1. ZnMoTeO₆ in P2₁2₁2: derived from HSE06, and from the study of self-trapping (r²SCAN+rVV10, with the carrier's self-interaction removed), with any spin-orbit correction computed bandgap with any SOC correction, minus the depth of the hole polaron level 2.81 eV
2. Na3GaO(O2)2 in P-1: derived from HSE06, and from the study of self-trapping (r²SCAN, with the carrier's self-interaction removed), with any spin-orbit correction computed bandgap with any SOC correction, minus the depth of the hole polaron level 0.97 eV
3. Cs₂WO(O₂)F₄ in P1: derived from HSE06, and from the study of self-trapping (r²SCAN+rVV10, with the carrier's self-interaction removed), with any spin-orbit correction computed bandgap with any SOC correction, minus the depth of the hole polaron level 1.94 eV
4. Ge₂WO₂F₆ in Pc: derived from HSE06, and from the study of self-trapping (r²SCAN+rVV10, with the carrier's self-interaction removed), with any spin-orbit correction computed bandgap with any SOC correction, minus the depth of the hole polaron level 1.13 eV
5. K₆Si₂H₅S₄Cl in I4: derived from HSE06, and from the study of self-trapping (r²SCAN, with the carrier's self-interaction removed), with any spin-orbit correction computed bandgap with any SOC correction, minus the depth of the hole polaron level 3.00 eV
6. Zn(OH)F in Pnma: derived from HSE06, and from the study of self-trapping (r²SCAN, with the carrier's self-interaction removed), with any spin-orbit correction computed bandgap with any SOC correction, minus the depth of the hole polaron level 3.13 eV
7. Bi₁₆Ge₂Si₁₀O₄₇(O₂) in P1: derived from HSE06, and from the study of self-trapping (r²SCAN, with the carrier's self-interaction removed), with any spin-orbit correction computed bandgap with any SOC correction, minus the depth of the hole polaron level 1.50 eV
8. SrC₂-II in C2/c: derived from HSE06, and from the study of self-trapping (r²SCAN+rVV10, with the carrier's self-interaction removed), with any spin-orbit correction computed bandgap with any SOC correction, minus the depth of the hole polaron level 2.19 eV
9. Na7AgSi8O8N8 in P1: derived from HSE06, and from the study of self-trapping (r²SCAN+rVV10, with the carrier's self-interaction removed), with any spin-orbit correction computed bandgap with any SOC correction, minus the depth of the hole polaron level 2.53 eV
10. Ba2Mo2O4(OH)F7 in P1: derived from HSE06, and from the study of self-trapping (r²SCAN, with the carrier's self-interaction removed), with any spin-orbit correction computed bandgap with any SOC correction, minus the depth of the hole polaron level 1.58 eV
11. Na₂Sr(O₂)₂ in C2/m: derived from HSE06, and from the study of self-trapping (r²SCAN, with the carrier's self-interaction removed), with any spin-orbit correction computed bandgap with any SOC correction, minus the depth of the hole polaron level 1.73 eV
12. Na₁₇Li₃H₂(CH₃)₂(CN₂)₈ in P1: derived from HSE06, and from the study of self-trapping (r²SCAN+rVV10, with the carrier's self-interaction removed), with any spin-orbit correction computed bandgap with any SOC correction, minus the depth of the hole polaron level 1.90 eV
13. K₃Cu(CN)₄ in R3c: derived from HSE06, and from the study of self-trapping (r²SCAN+rVV10, with the carrier's self-interaction removed), with any spin-orbit correction computed bandgap with any SOC correction, minus the depth of the hole polaron level 3.54 eV
14. Na2Si25C24H15I in P1: derived from HSE06, and from the study of self-trapping (r²SCAN+rVV10, with the carrier's self-interaction removed), with any spin-orbit correction computed bandgap with any SOC correction, minus the depth of the hole polaron level 1.80 eV
15. Mg₂Ga₃S₆ in P1: derived from HSE06, and from the study of self-trapping (r²SCAN, with the carrier's self-interaction removed), with any spin-orbit correction computed bandgap with any SOC correction, minus the depth of the hole polaron level 1.56 eV
16. GaNbSi₂₂O₄₈ in C2: derived from HSE06, and from the study of self-trapping (r²SCAN+rVV10, with the carrier's self-interaction removed), with any spin-orbit correction computed bandgap with any SOC correction, minus the depth of the hole polaron level 2.32 eV
17. C₆H₅O₃N in P2₁: derived from HSE06, and from the study of self-trapping (r²SCAN+rVV10, with the carrier's self-interaction removed), with any spin-orbit correction computed bandgap with any SOC correction, minus the depth of the hole polaron level 1.87 eV
18. K₂Ba(O₂)₂ in C2/m: derived from HSE06, and from the study of self-trapping (r²SCAN, with the carrier's self-interaction removed), with any spin-orbit correction computed bandgap with any SOC correction, minus the depth of the hole polaron level 1.76 eV
19. BaAl2Se4 in Cccm: derived from HSE06, and from the study of self-trapping (r²SCAN+rVV10, with the carrier's self-interaction removed), with any spin-orbit correction computed bandgap with any SOC correction, minus the depth of the hole polaron level 3.42 eV
20. Li₂CuPO₄ in Pmn2₁: derived from HSE06, and from the study of self-trapping (r²SCAN, with the carrier's self-interaction removed), with any spin-orbit correction computed bandgap with any SOC correction, minus the depth of the hole polaron level 2.02 eV
21. Rb₆Al₃H₄F₁₁ in P4̄2m: derived from HSE06, and from the study of self-trapping (r²SCAN, with the carrier's self-interaction removed), with any spin-orbit correction computed bandgap with any SOC correction, minus the depth of the hole polaron level 3.39 eV
22. K₂CN₂ in C2/m: derived from HSE06, and from the study of self-trapping (r²SCAN+rVV10, with the carrier's self-interaction removed), with any spin-orbit correction computed bandgap with any SOC correction, minus the depth of the hole polaron level 3.53 eV
23. Sm3Sc(HO2)(SeO4)4(OH)3·4H2O in P1: derived from HSE06, and from the study of self-trapping (r²SCAN+rVV10, with the carrier's self-interaction removed), with any spin-orbit correction (remark: 4f levels left out) computed bandgap with any SOC correction, minus the depth of the hole polaron level 1.57 eV
24. BaSi4O9 in P321: derived from HSE06, and from the study of self-trapping (r²SCAN, with the carrier's self-interaction removed), with any spin-orbit correction computed bandgap with any SOC correction, minus the depth of the hole polaron level 4.13 eV